Calculated properties

CaIn2Bi(112) surface (space group P4/mmm, no. 123) was studied in r2SCAN+rVV10, where its work function equals 3.7 eV.